Relaxed structures from a DFT study of these cases:
- an O vacancy with added S near the interface of orthorhombic Hf0.5Zr0.5O2(100) on amorphous SiO2
- an O vacancy near the interface of orthorhombic Hf0.5Zr0.5O2(100) on amorphous SiO2

They can include metastable forms and reference structures, such as a clean host or a free molecule. Learned potentials proposed many of the starting structures, and made any amorphous part.

A periodic cell (Hf25O173SSi37Zr25, charge -2), relaxed in r2SCAN:
261
Lattice="11.3069 0 0 0.0483 11.343 0 0 0 25.8547" pbc="T T T"
O 9.684 7.995 0.031
O 11.193 10.258 0.019
O 6.738 1.043 0.132
O 9.312 1.859 0.248
O 2.882 6.005 0.168
O 4.949 7.621 0.21
O 7.263 8.829 0.24
O 0.346 6.784 0.323
O 4.882 4.103 0.381
O 2.445 10.924 0.38
Zr 9.113 4.117 0.934
Zr 2.414 1.842 0.968
Hf 1.092 4.976 0.975
Hf 3.56 9.324 1.114
Zr 11.3 8.608 1.209
Zr 4.652 5.821 1.305
Zr 6.846 10.681 1.284
Hf 10.464 0.609 1.438
Hf 5.907 2.762 1.35
Hf 8.229 7.386 1.413
O 8.811 10.732 1.722
O 4.254 1.575 1.759
O 10.926 3.653 1.793
O 6.604 6.177 1.839
O 1.87 8.425 1.876
O 7.695 3.301 2.409
O 2.031 3.406 2.425
O 5.322 10.068 2.406
O 0.949 1.078 2.457
O 8.919 5.589 2.545
O 4.169 7.895 2.645
O 9.92 7.913 2.571
O 6.487 1.008 2.721
O 3.209 5.57 2.663
O 11.043 10.235 2.671
O 0.7 6.092 2.917
O 7.483 8.678 2.945
O 5.285 4.009 2.978
O 3.014 10.688 3
O 9.786 1.606 3.096
Zr 4.609 0.495 3.627
Zr 0.262 2.843 3.621
Zr 7.071 5.099 3.643
Zr 2.435 7.311 3.636
Zr 9.274 9.687 3.73
Hf 7.947 1.797 4.02
Hf 3.431 4.06 4.022
Hf 10.307 6.286 4.017
Hf 5.652 8.568 3.969
Hf 1.261 10.869 3.984
O 3.474 1.967 4.423
O 5.816 6.514 4.447
O 10.325 4.223 4.489
O 1.231 8.784 4.47
O 8.075 11.089 4.501
O 0.506 1.272 5.037
O 5.06 10.319 5.027
O 7.289 3.538 5.058
O 2.75 5.793 5.125
O 9.572 8.082 5.058
O 1.672 3.546 5.209
O 8.476 5.822 5.189
O 3.929 8.068 5.231
O 10.714 10.382 5.246
O 6.174 1.28 5.304
O 9.168 1.982 5.743
O 4.689 4.217 5.699
O 0.195 6.497 5.697
O 6.967 8.782 5.657
O 2.478 11.057 5.694
Zr 2.302 1.786 6.284
Zr 9.102 4.059 6.289
Zr 4.576 6.321 6.278
Zr 0.074 8.617 6.263
Zr 6.848 10.866 6.287
Hf 10.368 0.61 6.621
Hf 8.114 7.389 6.591
Hf 3.638 9.647 6.611
Hf 5.857 2.848 6.658
Hf 1.359 5.102 6.661
O 4.157 1.692 7.143
O 10.956 3.93 7.144
O 6.447 6.182 7.085
O 1.939 8.494 7.094
O 8.703 10.792 7.138
O 0.835 1.091 7.631
O 9.897 7.913 7.644
O 5.399 10.187 7.65
O 7.632 3.385 7.73
O 3.153 5.606 7.701
O 8.799 5.64 7.819
O 4.292 7.936 7.848
O 11.069 10.179 7.798
O 2 3.358 7.918
O 6.545 1.104 7.961
O 0.743 6.238 8.331
O 7.505 8.534 8.31
O 3.046 10.783 8.343
O 9.747 1.71 8.422
O 5.237 3.927 8.404
Zr 9.223 9.698 8.84
Zr 4.727 0.609 8.932
Zr 0.172 2.849 8.95
Zr 6.948 5.178 8.899
Zr 2.503 7.403 8.857
Hf 10.196 6.373 9.171
Hf 1.212 10.835 9.17
Hf 3.424 4.024 9.323
Hf 5.698 8.672 9.275
Hf 7.908 1.911 9.35
O 1.231 8.764 9.644
O 5.698 6.578 9.683
O 10.281 4.305 9.808
O 3.506 1.948 9.894
O 8.277 11.242 9.982
O 0.588 1.211 10.185
O 9.575 8.119 10.236
O 5.131 10.421 10.247
O 2.727 5.812 10.265
O 10.705 10.342 10.299
O 8.409 5.941 10.405
O 7.263 3.676 10.454
O 3.89 8.18 10.546
O 6.159 1.423 10.639
O 1.609 3.555 10.617
O 11.313 6.502 10.986
O 6.984 8.902 10.951
O 9.137 2.165 11.15
O 4.628 4.253 11.063
O 2.339 10.859 11.099
Zr 4.473 6.377 11.432
Zr 0.106 8.602 11.397
Zr 2.211 1.609 11.496
Zr 9.046 4.233 11.502
Hf 9.836 0.316 11.589
Zr 6.673 10.926 11.67
Hf 1.278 5.274 11.841
Hf 8.225 7.51 11.82
Hf 5.924 3.041 12.126
O 6.39 6.316 12.18
Hf 3.344 9.481 12.245
O 1.807 8.222 12.291
O 10.907 3.999 12.517
O 8.39 10.998 12.606
O 3.015 5.877 12.846
O 10.853 10.138 12.8
O 3.549 1.172 12.948
O 9.893 8.001 12.918
O 8.773 5.764 12.993
O 5.099 10.428 13.092
S 0.314 1.09 13.209
O 6.129 1.268 13.175
O 4.644 7.751 13.185
O 1.972 3.458 13.27
O 7.476 3.763 13.3
O 7.301 8.256 13.533
Si 0.364 3.082 13.592
Si 6.116 7.209 13.579
O 4.636 3.54 13.651
Si 4.792 0.558 13.782
O 0.806 5.886 13.794
Si 10.28 9.169 13.976
O 2.661 9.941 14.112
Si 7.832 5.133 14.168
Si 2.281 6.208 14.324
Si 3.236 3.641 14.392
O 6.511 6.011 14.65
O 0.277 8.781 14.832
O 11.278 3.148 15.131
Si 1.853 9.021 15.139
O 9.17 9.572 15.091
O 2.951 5.011 15.203
O 2.519 7.539 15.191
O 4.728 0.718 15.418
O 2.873 2.469 15.473
O 8.75 5.03 15.508
O 0.406 0.491 16.059
Si 11.166 1.991 16.268
Si 4.088 1.896 16.36
O 9.573 7.408 16.511
O 9.576 1.822 16.557
O 5.064 3.198 16.56
Si 9.226 8.996 16.613
O 1.771 9.667 16.652
Si 9.428 5.817 16.756
Si 0.553 10.614 17.137
O 10.814 5.084 17.179
O 10.435 9.818 17.347
O 7.494 3.151 17.361
O 7.796 9.181 17.42
O 0.594 2.697 17.525
Si 6.024 3.63 17.781
O 3.644 1.465 17.872
Si 8.728 2.266 17.852
O 8.587 5.627 18.108
Si 11.081 3.886 18.249
O 6.054 5.204 18.198
O 0.83 0.014 18.541
O 8.161 0.954 18.596
O 9.709 3.169 18.789
Si 7.079 8.964 18.886
Si 7.313 5.863 19.024
O 5.557 2.767 19.067
O 5.462 9.105 19.172
Si 4.226 1.891 19.342
O 7.307 7.437 19.323
O 0.657 4.387 19.467
O 1.335 6.955 19.741
Si 8.457 0.122 19.946
O 7.786 10.024 19.884
Si 0.316 10.977 20.001
O 4.665 0.559 20.119
O 0.533 9.395 20.099
O 10.069 11.284 20.141
O 3.288 2.712 20.399
O 7.475 5.112 20.438
O 3.092 8.831 20.44
Si 1.193 5.506 20.453
Si 1.568 8.301 20.617
Si 4.705 8.851 20.611
O 2.656 5.15 20.995
O 1.003 0.461 21.155
O 7.941 0.987 21.185
O 5.097 4.383 21.218
O 5.181 7.486 21.345
Si 3.585 3.934 21.463
Si 4.693 0.205 21.706
Si 6.594 4.662 21.714
O 0.186 5.611 21.712
O 5.128 9.991 21.687
O 1.103 8.014 22.145
O 7.249 3.316 22.291
O 3.271 0.42 22.376
Si 7.24 1.715 22.413
O 5.736 1.136 22.513
Si 1.703 0.673 22.582
O 6.505 5.824 22.836
Si 0.469 6.699 22.884
Si 5.453 7.061 22.896
O 1.413 2.16 23.146
O 3.408 3.674 23.052
O 4.082 6.688 23.64
O 10.407 6.842 23.709
O 6.149 8.266 23.738
O 1.236 10.935 23.677
O 8.089 1.394 23.752
O 1.628 6.24 23.881
Si 2.524 2.857 24.153
Si 2.845 6.965 24.697
O 3.313 1.72 24.957
O 2.675 8.495 25.168
Si 7.929 1.888 25.269
Si 10.192 6.457 25.292
Si 5.869 8.676 25.266
Si 1.143 11.098 25.272
O 1.883 3.592 25.49
O 10.692 4.81 25.513
O 7.44 3.391 25.614
O 5.195 10.098 25.65
O 0.593 1.226 25.777
O 8.639 5.903 25.792

A periodic cell (Hf25O173SSi37Zr25, charge -1, net moment 1 μB), relaxed in r2SCAN:
261
Lattice="11.3069 0 0 0.0483 11.343 0 0 0 25.8547" pbc="T T T"
O 9.68 8.002 0.026
O 11.188 10.269 0.025
O 6.737 1.058 0.128
O 2.878 6.014 0.17
O 4.942 7.643 0.221
O 7.258 8.838 0.248
O 9.309 1.867 0.25
O 0.337 6.785 0.333
O 4.884 4.117 0.382
O 2.442 10.927 0.381
Zr 9.112 4.119 0.932
Zr 2.419 1.841 0.963
Hf 1.092 4.977 0.958
Hf 3.557 9.319 1.096
Zr 11.298 8.614 1.201
Hf 5.911 2.772 1.34
Zr 4.65 5.833 1.298
Zr 6.839 10.697 1.27
Hf 10.461 0.61 1.431
Hf 8.229 7.399 1.408
O 8.802 10.733 1.724
O 4.258 1.585 1.762
O 10.916 3.67 1.806
O 6.6 6.189 1.845
O 1.865 8.435 1.882
O 7.692 3.31 2.405
O 2.025 3.408 2.428
O 5.327 10.074 2.402
O 0.941 1.082 2.458
O 8.901 5.601 2.565
O 9.92 7.918 2.566
O 6.487 1.017 2.72
O 3.207 5.574 2.658
O 4.164 7.904 2.653
O 11.037 10.236 2.677
O 0.703 6.099 2.927
O 5.29 4.021 2.98
O 7.489 8.665 2.959
O 3.016 10.704 3.006
O 9.786 1.611 3.095
Zr 4.609 0.501 3.621
Zr 0.263 2.846 3.617
Zr 7.067 5.104 3.644
Zr 2.43 7.316 3.629
Zr 9.278 9.688 3.731
Hf 7.95 1.801 4.013
Hf 3.43 4.067 4.015
Hf 10.309 6.29 4.015
Hf 5.655 8.577 3.963
Hf 1.261 10.877 3.982
O 3.484 1.973 4.425
O 5.826 6.515 4.449
O 10.322 4.222 4.493
O 1.238 8.785 4.479
O 8.081 11.086 4.502
O 0.506 1.276 5.035
O 7.295 3.541 5.045
O 5.061 10.325 5.023
O 2.754 5.798 5.118
O 9.57 8.082 5.056
O 1.676 3.545 5.206
O 8.474 5.814 5.203
O 3.946 8.064 5.245
O 6.18 1.281 5.304
O 10.716 10.377 5.256
O 9.163 1.99 5.745
O 4.686 4.232 5.696
O 0.185 6.503 5.703
O 6.962 8.794 5.66
O 2.47 11.063 5.699
Zr 2.307 1.796 6.291
Zr 9.111 4.06 6.299
Zr 4.572 6.33 6.287
Zr 0.084 8.622 6.272
Zr 6.847 10.88 6.29
Hf 10.375 0.622 6.626
Hf 8.119 7.407 6.587
Hf 3.645 9.663 6.612
Hf 5.857 2.859 6.655
Hf 1.367 5.114 6.659
O 4.154 1.698 7.124
O 10.948 3.948 7.144
O 6.433 6.208 7.089
O 1.941 8.499 7.093
O 8.689 10.802 7.147
O 0.838 1.121 7.624
O 9.9 7.928 7.634
O 5.408 10.205 7.643
O 7.629 3.406 7.713
O 3.148 5.641 7.687
O 8.772 5.667 7.824
O 11.069 10.199 7.8
O 2.005 3.38 7.889
O 4.287 7.955 7.85
O 6.531 1.134 7.958
O 0.748 6.226 8.339
O 7.517 8.54 8.31
O 3.051 10.78 8.341
O 9.75 1.714 8.414
O 5.24 3.939 8.395
Zr 6.938 5.187 8.914
Zr 2.513 7.41 8.878
Zr 9.244 9.704 8.852
Zr 4.72 0.628 8.959
Zr 0.2 2.858 8.968
Hf 10.2 6.372 9.172
Hf 1.23 10.838 9.202
Hf 7.918 1.906 9.344
Hf 5.705 8.685 9.28
Hf 3.421 4.003 9.359
O 1.203 8.74 9.617
O 5.709 6.591 9.673
O 3.499 1.968 9.845
O 10.247 4.299 9.785
O 8.278 11.242 9.96
O 0.566 1.217 10.172
O 9.579 8.115 10.223
O 5.132 10.43 10.246
O 2.746 5.824 10.266
O 10.703 10.333 10.302
O 7.289 3.672 10.42
O 8.402 5.936 10.397
O 1.554 3.605 10.548
O 3.898 8.182 10.53
O 6.157 1.427 10.632
O 6.986 8.903 10.947
O 4.67 4.282 11.048
O 11.296 6.483 10.988
O 2.297 10.775 11.077
O 9.127 2.16 11.154
Zr 0.12 8.594 11.406
Zr 9.058 4.232 11.501
Zr 4.475 6.392 11.45
Hf 9.859 0.319 11.598
Zr 2.189 1.609 11.562
Zr 6.671 10.926 11.682
Hf 1.284 5.278 11.85
Hf 8.223 7.509 11.823
Hf 5.911 3.029 12.133
O 6.398 6.323 12.171
O 1.826 8.171 12.261
Hf 3.327 9.494 12.263
O 10.911 3.996 12.506
O 8.4 10.984 12.586
O 10.869 10.117 12.8
O 3.035 5.852 12.852
O 9.896 7.99 12.906
O 3.517 1.059 12.991
O 8.778 5.746 12.982
O 5.13 10.384 13.106
S 0.275 1.082 13.242
O 6.111 1.246 13.165
O 4.649 7.731 13.195
O 1.976 3.449 13.261
O 7.478 3.753 13.279
O 7.312 8.243 13.536
Si 0.362 3.073 13.589
O 4.625 3.5 13.633
Si 6.124 7.199 13.585
Si 4.795 0.511 13.803
O 0.821 5.874 13.795
Si 10.285 9.152 13.979
O 2.641 9.906 14.116
Si 7.84 5.116 14.166
Si 2.297 6.184 14.335
Si 3.231 3.611 14.393
O 6.516 5.989 14.64
O 0.277 8.736 14.826
O 11.315 3.168 15.138
O 9.174 9.566 15.083
O 2.963 4.982 15.207
O 2.528 7.514 15.204
Si 1.844 8.989 15.157
O 4.748 0.689 15.436
O 2.88 2.434 15.466
O 8.761 5.019 15.498
O 0.417 0.495 16.068
Si 11.181 2.001 16.268
Si 4.093 1.871 16.367
O 9.587 1.84 16.542
O 9.564 7.404 16.501
O 5.064 3.179 16.556
Si 9.22 8.993 16.61
O 1.757 9.651 16.657
Si 9.429 5.813 16.755
Si 0.548 10.614 17.141
O 10.815 5.087 17.182
O 10.428 9.818 17.341
O 7.492 3.141 17.355
O 7.789 9.18 17.411
O 0.602 2.7 17.532
Si 8.736 2.265 17.842
Si 6.023 3.617 17.779
O 3.642 1.45 17.877
O 8.577 5.621 18.097
O 6.047 5.192 18.192
Si 11.082 3.886 18.251
O 0.828 0.006 18.547
O 8.179 0.945 18.582
O 9.709 3.17 18.785
Si 7.076 8.965 18.88
Si 7.304 5.859 19.015
O 5.554 2.757 19.066
O 5.461 9.115 19.175
Si 4.222 1.884 19.346
O 7.294 7.434 19.309
O 0.656 4.389 19.471
O 1.337 6.958 19.746
Si 8.46 0.121 19.938
O 7.794 10.019 19.875
Si 0.314 10.975 20.007
O 4.658 0.556 20.131
O 0.525 9.393 20.116
O 10.071 11.289 20.159
O 3.284 2.709 20.401
O 7.471 5.116 20.434
O 3.091 8.84 20.445
Si 1.191 5.508 20.453
Si 1.57 8.303 20.621
Si 4.705 8.857 20.612
O 2.652 5.151 21.005
O 1.014 0.462 21.154
O 7.928 0.989 21.171
O 5.095 4.381 21.217
O 5.177 7.489 21.346
Si 3.584 3.933 21.459
Si 4.694 0.205 21.716
Si 6.593 4.663 21.708
O 0.182 5.612 21.712
O 5.129 9.989 21.698
O 1.115 8.011 22.155
O 7.249 3.318 22.291
O 3.276 0.422 22.398
Si 7.24 1.718 22.403
O 5.738 1.136 22.523
Si 1.706 0.671 22.58
O 6.498 5.821 22.837
Si 0.466 6.699 22.88
Si 5.452 7.061 22.891
O 3.409 3.675 23.053
O 1.412 2.155 23.157
O 4.08 6.699 23.648
O 8.094 1.399 23.746
O 10.404 6.844 23.711
O 6.154 8.259 23.743
O 1.231 10.934 23.678
O 1.616 6.236 23.892
Si 2.526 2.86 24.148
Si 2.837 6.966 24.689
O 3.316 1.73 24.969
O 2.663 8.495 25.175
Si 7.932 1.897 25.256
Si 10.19 6.46 25.288
Si 5.87 8.685 25.261
Si 1.14 11.104 25.267
O 1.881 3.592 25.493
O 10.689 4.81 25.511
O 7.444 3.401 25.612
O 5.199 10.11 25.644
O 0.592 1.231 25.782
O 8.64 5.906 25.807

A periodic cell (Hf25O173SSi37Zr25), relaxed in r2SCAN:
261
Lattice="11.3069 0 0 0.0483 11.343 0 0 0 25.8547" pbc="T T T"
O 9.672 8.019 0.025
O 11.181 10.291 0.032
O 6.732 1.076 0.13
O 2.869 6.03 0.187
O 4.934 7.663 0.23
O 9.303 1.884 0.261
O 0.321 6.794 0.344
O 7.25 8.851 0.255
O 4.878 4.13 0.391
O 2.437 10.939 0.386
Zr 9.106 4.132 0.928
Hf 1.082 4.983 0.937
Zr 2.419 1.856 0.958
Hf 3.55 9.324 1.08
Zr 11.29 8.631 1.197
Hf 5.912 2.785 1.34
Zr 4.645 5.848 1.298
Zr 6.831 10.712 1.262
Hf 10.459 0.626 1.43
Hf 8.225 7.416 1.408
O 8.796 10.747 1.731
O 4.255 1.603 1.772
O 10.911 3.689 1.81
O 6.594 6.207 1.853
O 1.855 8.457 1.89
O 7.689 3.329 2.409
O 2.024 3.429 2.433
O 5.323 10.096 2.404
O 0.935 1.102 2.464
O 8.896 5.619 2.573
O 9.915 7.937 2.568
O 6.488 1.035 2.724
O 3.22 5.597 2.677
O 4.156 7.93 2.661
O 11.034 10.252 2.685
O 0.704 6.12 2.939
O 5.29 4.03 2.994
O 7.484 8.679 2.97
O 3.011 10.73 3.025
O 9.783 1.629 3.103
Zr 4.605 0.521 3.616
Zr 0.261 2.866 3.61
Zr 7.059 5.123 3.642
Zr 2.419 7.334 3.622
Zr 9.267 9.708 3.724
Hf 7.948 1.821 4.007
Hf 3.429 4.085 4.018
Hf 10.305 6.309 4.01
Hf 5.646 8.598 3.96
Hf 1.256 10.896 3.981
O 3.481 1.989 4.446
O 10.32 4.242 4.501
O 5.819 6.535 4.46
O 1.239 8.805 4.496
O 8.077 11.108 4.512
O 0.501 1.296 5.04
O 5.055 10.344 5.026
O 7.293 3.559 5.051
O 2.748 5.819 5.126
O 9.566 8.102 5.058
O 1.673 3.566 5.222
O 8.465 5.836 5.211
O 6.166 1.302 5.31
O 3.942 8.087 5.264
O 10.708 10.395 5.264
O 4.684 4.254 5.71
O 0.176 6.524 5.716
O 6.956 8.817 5.67
O 2.46 11.086 5.721
O 9.158 2.013 5.755
Zr 2.301 1.813 6.285
Zr 9.11 4.085 6.288
Zr 4.568 6.35 6.283
Zr 0.076 8.642 6.268
Zr 6.84 10.897 6.285
Hf 10.368 0.638 6.612
Hf 5.863 2.877 6.647
Hf 8.117 7.433 6.582
Hf 3.639 9.684 6.613
Hf 1.365 5.14 6.657
O 6.425 6.238 7.107
O 1.929 8.531 7.116
O 4.135 1.744 7.169
O 10.948 3.968 7.152
O 8.681 10.829 7.153
O 0.825 1.141 7.63
O 9.888 7.962 7.64
O 5.393 10.231 7.644
O 7.629 3.432 7.715
O 3.148 5.656 7.689
O 8.778 5.693 7.829
O 11.06 10.225 7.817
O 1.993 3.397 7.919
O 4.27 7.981 7.877
O 6.518 1.157 7.955
O 0.749 6.269 8.348
O 7.505 8.562 8.325
O 9.758 1.737 8.426
O 5.253 3.947 8.415
O 3.045 10.812 8.377
Zr 6.948 5.222 8.909
Zr 2.495 7.447 8.881
Zr 9.225 9.748 8.865
Zr 4.721 0.648 8.961
Zr 0.178 2.877 8.95
Hf 10.193 6.428 9.168
Hf 1.211 10.874 9.187
Hf 7.911 1.929 9.333
Hf 3.447 4.016 9.328
Hf 5.697 8.694 9.285
O 5.687 6.595 9.7
O 1.227 8.807 9.656
O 10.307 4.356 9.795
O 3.497 1.97 9.952
O 8.243 11.263 9.951
O 0.604 1.249 10.19
O 2.749 5.819 10.236
O 9.576 8.161 10.23
O 5.14 10.45 10.227
O 10.691 10.404 10.325
O 7.285 3.711 10.408
O 8.413 5.968 10.398
O 6.161 1.452 10.611
O 1.606 3.574 10.581
O 3.882 8.188 10.591
O 11.318 6.562 10.992
O 6.967 8.91 10.96
O 9.105 2.198 11.131
O 4.634 4.269 11.081
O 2.277 10.87 11.175
Zr 0.088 8.685 11.424
Zr 9.066 4.268 11.5
Zr 4.47 6.382 11.473
Zr 2.16 1.609 11.608
Hf 9.883 0.394 11.653
Hf 1.267 5.258 11.708
Zr 6.689 10.938 11.659
Hf 8.21 7.537 11.838
Hf 5.974 3.033 12.103
O 6.392 6.31 12.182
O 1.758 8.238 12.314
Hf 3.307 9.481 12.314
O 10.922 4.07 12.42
O 8.413 10.99 12.576
O 2.868 5.934 12.814
O 9.869 8.103 12.892
O 10.904 10.235 12.861
O 3.554 1.102 12.976
O 8.804 5.788 12.99
O 6.145 1.237 13.131
O 5.12 10.386 13.083
S 0.208 1.401 13.231
O 2.096 3.398 13.223
O 7.548 3.763 13.252
O 4.625 7.66 13.254
O 7.287 8.235 13.55
O 4.732 3.474 13.624
Si 6.124 7.165 13.614
Si 0.45 3.544 13.739
Si 4.83 0.515 13.789
O 0.814 5.359 13.961
Si 10.259 9.249 13.991
Si 7.888 5.118 14.174
O 2.687 9.816 14.192
Si 3.338 3.529 14.372
Si 2.273 6.029 14.368
O 6.548 5.957 14.654
O 0.23 8.745 14.818
O 9.142 9.603 15.104
O 0.059 3.216 15.245
O 3.127 4.926 15.165
O 2.333 7.381 15.2
Si 1.796 8.923 15.18
O 4.797 0.67 15.418
O 2.932 2.387 15.453
O 8.823 5.016 15.491
O 0.456 0.47 16.067
Si 11.214 1.975 16.29
Si 4.137 1.833 16.378
O 9.616 1.809 16.542
O 9.572 7.407 16.496
O 5.088 3.153 16.555
Si 9.21 8.995 16.624
O 1.73 9.576 16.678
Si 9.454 5.816 16.773
O 10.836 5.087 17.215
Si 0.553 10.589 17.151
O 7.514 3.132 17.327
O 10.42 9.82 17.348
O 7.781 9.166 17.423
O 0.612 2.659 17.58
Si 8.747 2.246 17.831
Si 6.049 3.6 17.777
O 3.679 1.411 17.879
O 8.579 5.623 18.095
O 6.06 5.174 18.192
Si 11.09 3.865 18.272
O 8.17 0.937 18.574
O 0.903 11.316 18.552
O 9.704 3.159 18.781
Si 7.073 8.958 18.897
Si 7.308 5.852 19.022
O 5.583 2.735 19.061
O 5.46 9.112 19.19
O 7.288 7.424 19.322
Si 4.249 1.867 19.35
O 0.653 4.368 19.497
O 1.326 6.947 19.755
Si 8.462 0.12 19.934
O 7.8 10.015 19.884
Si 0.317 10.966 20.011
O 4.68 0.547 20.147
O 0.505 9.382 20.14
O 10.077 11.304 20.135
O 3.3 2.704 20.385
O 7.481 5.107 20.439
O 3.081 8.837 20.438
Si 1.19 5.498 20.466
Si 1.564 8.295 20.627
Si 4.693 8.851 20.62
O 2.655 5.145 21.008
O 1.016 0.457 21.155
O 7.939 0.989 21.17
O 5.102 4.377 21.204
Si 3.592 3.927 21.448
O 5.16 7.479 21.354
Si 4.7 0.195 21.732
Si 6.596 4.657 21.709
O 0.184 5.603 21.729
O 5.111 9.975 21.717
O 1.132 8 22.167
O 7.245 3.312 22.299
O 3.281 0.435 22.406
Si 7.247 1.711 22.405
O 5.753 1.115 22.541
Si 1.708 0.673 22.578
O 6.491 5.813 22.84
Si 0.465 6.696 22.887
Si 5.446 7.053 22.895
O 3.421 3.667 23.045
O 1.412 2.157 23.158
O 4.077 6.697 23.665
O 10.401 6.856 23.713
O 6.153 8.251 23.748
O 1.233 10.941 23.682
O 8.105 1.402 23.751
O 1.605 6.23 23.915
Si 2.53 2.865 24.139
Si 2.829 6.97 24.694
O 3.317 1.742 24.977
O 2.652 8.5 25.181
Si 7.93 1.91 25.253
Si 10.18 6.476 25.286
Si 5.866 8.694 25.258
Si 1.137 11.12 25.268
O 1.881 3.604 25.484
O 10.678 4.82 25.507
O 7.441 3.414 25.614
O 5.196 10.121 25.639
O 0.591 1.248 25.787
O 8.633 5.922 25.815
